crystal, symmetry, case, functional, remark, result
Pb3Sn2Se4Te, R3m, -, HSE06, -, E_form -0.48 eV per atom
ordered Hg0.5Zn0.5S, P-4m2, "gallium substituting for mercury, 1 in 8", HSE06, -, theoretical largest gap near EF 1.528 eV; theoretical highest occupied to lowest unoccupied eigenvalue gap 0.000 eV
AuGaBrI3, P1, "sheet, 2 layers", HSEsol, doubtful, VBM depth below vacuum 7.05 eV
HfTi2C2N, I4mm, "(110) surface, 4.4 Å film", HSE03+SOC, -, theoretical E_gap 0.00 eV
CaSb2F12, -, "neutral F vacancy (site 1 of 6) in a sheet, 30-atom cell", PBEsol, -, total magnetic moment per cell 1 μB; max. atomic spin moment ms 0.144 μB
SnS, P4/m, "selenium substituting for sulfur (site 1 of 2), 1 in 16", rVV10, -, cell length a 10.85 Å; lattice constant c 3.944 Å; average of the 3 shortest interatomic distances from the doping site 2.864 Å; relative change in volume per atom 0.513 %
Pd3CuO6, Cmmm, "neutral Cu interstitial, 30-atom cell, from the pure elements", r²SCAN, doubtful, ΔEf 0.56 eV
Mn2IrCo2PdGa2, P-4m2, -, MS1, -, electronic DOS in a window of about ±0.4 eV centered on the Fermi energy 0.444 states/eV per atom; spin polarization near the Fermi level 33.26 %; max. atomic spin moment ms 3.447 μB
Hf4CN3, P4/mmm, "(110) surface, 9.1 Å film", r2SCAN+D3(BJ)+SOC, -, electronic DOS in a window of about ±0.2 eV centered on the Fermi energy 0.264 states/eV per atom
Sc2FeCo3, P63/mmc, -, PBEsol, -, elastic stiffness constant C13 93.62 GPa; elastic stiffness constant C33 250.3 GPa; elastic stiffness constant C44 48.80 GPa; max. atomic spin moment ms 1.982 μB; polycrystalline Poisson's ratio ν (Hill average) 0.328; longitudinal sound speed in the polycrystalline material 5.691 km s⁻¹
ZrTa3Ga2, Fmm2, "hafnium substituting for tantalum (next to 4 Ga, 8 Ta and 3 Zr), 1 in 18", r2SCAN+SOC, doubtful: it includes the strain energy of another functional's geometry, substitution energy -0.47 eV
PdPt3Ni6, Pm, -, PBEsol, -, average volume per atom 12.4 A^3/atom
Pd5NiGeSi2, Amm2, "(010) surface plane, 22.5 Å film", MACE-MPA-0 (machine-learned potential), -, surface energy per unit area 1.38 J/m2
CaIrNi, C2/m, "neutral nickel antisite on the iridium site, 36-atom cell, from the pure elements", HSE06, doubtful: it includes the strain energy of another functional's geometry, ΔEf 0.74 eV
CsKSiH6, F-43m, -, SCAN, -, theoretical E_gap 2.55 eV
β-NiAl, -, -, PBEsol+SOC, -, electronic DOS in a window of about ±0.4 eV centered on the Fermi energy 0.444 states/eV per atom
MnPd9Ag2, P4/mmm, "iron substituting for palladium (site 1 of 4), 1 in 18", PBEsol, -, substitution energy 0.34 eV
Co5NiS8, I-4m2, -, GAM, -, electronic DOS in a window of about ±0.4 eV centered on the Fermi energy 0.724 states/eV per atom
Cu4MoSO10, Cm, -, PET-OMat-S (machine-learned potential), -, arithmetic mean of the Voigt and Reuss shear moduli 15.79 GPa; VRH-averaged elastic modulus E 43.33 GPa; maximum zone-centre phonon frequency ω_max of the modelled cell 1118 cm-1; polycrystalline Poisson's ratio ν (Hill average) 0.372; longitudinal sound speed in the polycrystalline material 4.268 km s⁻¹; vt (polycrystal) 1.929 km s⁻¹
LaYGa2Al2, P-3m1, "neutral aluminum vacancy, 24-atom cell, from the pure elements", PET-OMat-S (machine-learned potential), -, ΔEf 1.54 eV
MnFe5CoGe, Pm, -, r²SCAN, -, average volume per atom 12.0 A^3/atom
Li2AlBSe4, C2, -, PBEsol, doubtful: it relaxed to a cell whose proportions differ from the given one's by over 8%, average volume per atom 20.4 A^3/atom
ordered TiGe0.5Si1.5, Pmm2, "(110) surface plane, 9.0 Å film", r2SCAN+D3(BJ)+SOC, -, WF 3.95 eV
Co3NiB4, Cm, -, r²SCAN, -, electronic DOS in a window of about ±0.4 eV centered on the Fermi energy 0.404 states/eV per atom; formation energy referenced to the Cmcm phases of CoB and NiB -3.522 meV per atom
Pt3Al, Pm-3m, "Ga substituting for Pt, 1 in 24", HSE06, -, electronic DOS in a window of about ±0.4 eV centered on the Fermi energy 0.365 states/eV per atom
Pb4GeTe5, I4, "(110) surface plane, 14.2 Å film", HISS, doubtful: it includes the strain energy of another functional's geometry, surface energy per unit area 0.23 J/m2
Ga5AlNP5, Pm, "neutral phosphorus antisite on the gallium site (site 4 of 5), 24-atom cell, from the pure elements", HSE06, doubtful: it includes the strain energy of another functional's geometry, ΔEf 2.85 eV
AgNiO2, -, "(100) film, about 10 Å thick (on the ordered crystal's own axes)", LDA, -, magnetic moment per atom 0.16 μ_B/atom
ordered Ba0.5Sr0.5Ga3Al0.75In0.25, I4mm, -, PET-OMat-S (machine-learned potential), -, compression modulus 46 GPa
BaSr2Mg, C2/m, "neutral strontium antisite on the barium site, 32-atom cell", HSE06, -, electronic DOS in a window of about ±0.4 eV centered on the Fermi energy 0.965 states/eV per atom
CsCl-type YbZn, -, "lithium substituting for zinc, 1 in 16", LDA, doubtful: it includes the strain energy of another functional's geometry, substitution energy 0.85 eV
PtZn3, Pm-3m, "copper substituting for platinum, 1 in 8", HSE06, -, electronic DOS in a window of about ±0.4 eV centered on the Fermi energy 0.249 states/eV per atom